Calculated properties

Q: What does r2SCAN give for hexagonal Al3YN4 in No. 186?
A: The calculated band gap E_g is 3.33 eV.

Q: What does r2SCAN give for monoclinic Y4Ge in No. 14?
A: The atomic volume is 29.8 A^3/atom.

Q: What does r2SCAN give for LiFe2Pt9 in P4/mmm?
A: The ΔH_f is -0.35 eV atom⁻¹.

Task: estimate the r²SCAN+U+rVV10 result for monoclinic VLaF7 in No. 14.
Answer: ΔH_f -3.66 eV atom⁻¹